First-principles data

crystal & symmetry & functional & result & lab value \\
\hline
KTaSe3 & Pna21 & r2SCAN+rVV10 & theoretical density 5.60 g/cm3; formation energy ΔE$_{cp}$ relative to the most competing phases -4 meV/atom; cohesive energy 4.57 eV per atom; Fermi-level density of states 0.17 per eV per atom & - \\
HSSc & No. 194 & a fit to the RPA's screening (on r2SCAN's bands) & reciprocal screening length 1.41 Å⁻¹ & - \\
NpP2 & I4mm & DFT (r2SCAN) & max. atomic moment 3.07 μB; magnetisation μ$_{0M}$ 0.02 T; absolute DOS spin polarization at E$_{F}$ 7 %; E(lowest non-FM order) − E(FM) -9 meV per magnetic atom & - \\
CrVO4 & Cc & r2SCAN+U+rVV10 & E$_{form}$ -2.33 eV per atom & - \\
ThCo & Cmcm & DFT (r2SCAN) & E$_{form}$ -0.17 eV per atom & - \\
Cl$_{4}$CuMn & No. 15 & DFT (r2SCAN) & magnetization M 0.00 μB/atom & - \\
CoF$_{3}$Ne & No. 65 & r2SCAN+U & average volume per atom 11.2 Å³ per atom & - \\
ThPb & I41/amd & DFT (r2SCAN) & theoretical density 11.85 g/cm3; formation energy ΔE$_{cp}$ relative to the most competing phases 131 meV/atom; cohesive energy 4.73 eV per atom; Fermi-level density of states 0.86 per eV per atom & density = 12.51 g/cm³ (tetragonal, related to α-ThSi2, X-ray density, X-ray powder diffraction) \\
Be$_{2}$F$_{2}$NNa & No. 164 & r2SCAN+rVV10 & theoretical density 3.00 g/cm3; formation energy ΔE$_{cp}$ relative to the most competing phases 98 meV/atom; cohesive energy 4.92 eV per atom & - \\
CoO$_{4}$Pd$_{2}$ & No. 74 & r2SCAN+U & E$_{form}$ -0.72 eV per atom & - \\
F$_{6}$MnPb & No. 225 & r2SCAN+U & max. atomic moment 4.04 μB; magnetisation μ$_{0M}$ 0.00 T; E(lowest non-FM order) − E(FM) -76 meV per magnetic atom & - \\
PtRe$_{2}$ & No. 62 & DFT (r2SCAN) & theoretical density 21.42 g/cm3; formation energy ΔE$_{cp}$ relative to the most competing phases 79 meV/atom; cohesive energy 7.09 eV per atom; Fermi-level density of states 0.60 per eV per atom & - \\
Cl$_{3}$LiV & No. 164 & DFT (PBE) & magnetization M 0.00 μB/atom & - \\
BiCNb$_{2}$ & No. 194 & DFT (r2SCAN) & magnetization M 0.00 μB/atom & - \\
As$_{2}$S$_{11}$Si$_{4}$ & No. 5 & DFT (r2SCAN) & theoretical density 1.46 g/cm3; formation energy ΔE$_{cp}$ relative to the most competing phases 28 meV/atom; cohesive energy 3.91 eV per atom & - \\
CrMn$_{2}$O$_{6}$ & No. 14 & r2SCAN+U & E$_{form}$ -1.90 eV per atom & - \\
CaLa$_{2}$Se$_{4}$ & No. 122 & r2SCAN+rVV10 & K$_{0}$ 62 GPa & - \\
NaTlSe2 & R-3m & hybrid DFT (HSE06) & calculated E$_{g}$^dir 0.91 eV & - \\
Mn$_{2}$Na$_{3}$NiO$_{6}$ & No. 5 & DFT (PBE) & magnetization M 0.00 μB/atom & - \\
F$_{2}$H$_{2}$MgO$_{4}$S & No. 11 & HSE06+D3 & E$_{form}$ -1.93 eV per atom & - \\
C$_{4}$Ta$_{5}$ & No. 164 & DFT (PBE) & E$_{form}$ -0.61 eV per atom & - \\
FeIrO$_{6}$Sc & No. 143 & r2SCAN+U & E$_{form}$ -1.85 eV per atom & - \\
LiLu$_{5}$O$_{12}$Ti$_{2}$ & No. 2 & r2SCANh & average volume per atom 11.4 Å³ per atom & - \\
FeInS$_{3}$ & No. 63 & DFT (r2SCAN) & magnetization M 0.00 μB/atom & - \\